First-principles data

| crystal | space group | case | functional | remark | work function Φ [eV] |
|---|---|---|---|---|---|
| LaSc2NO2 | P-3m1 | (11-20) surface, 8.0 Å thick film | HSE06 hybrid DFT | - | 2.52 |
| intermetallic CoNiCu3 | - | (11-20) slab, ~7 Å thick | GGA-PBEsol | - | 4.50 |
| Sc3Pt2In | P4/mmm | (101) surface, 12.6 Å film | SG4 | - | 3.68 |
| intermetallic CuInSn | - | (101) slab, ~11 Å thick ({111} of the parent cubic lattice), outermost In replaced by Au | GGA-PBEsol | - | 4.53 |
| intermetallic MnRh2Al | Fm-3m | (110) surface, 4.2 Å thick film | r2SCAN meta-GGA | - | 4.67 |
| palladium telluride Pd2Te3 | P-3m1 | (10-10) surface, 10.6 Å thick film | HSE06 hybrid DFT | - | 4.86 |
| MgYAlGe2 | P3m1 | (11-20) surface, 6.4 Å film | GGA-PBEsol | - | 4.26 |
| intermetallic Nb2Ru | P-3m1 | (10-10) surface, 3.9 Å thick film | r2SCAN meta-GGA | - | 3.96 |
| Zr2NbAg | - | (110) film, about 7 Å thick, with Li for the outermost Ag | HSE12s | - | 4.11 |
| intermetallic Pt2CuIn4 | R-3m | (11-20) surface, 8.6 Å thick film | HSE06 hybrid DFT | - | 4.30 |
| tungsten dinitride | P6422 | (11-20) surface, 12.6 Å thick film | HISS+SOC | - | 5.63 |
| SnSe2 | - | Bi substituting for Se in a sheet, 1 in 24 | rev-vdW-DF2 | doubtful | 5.73 |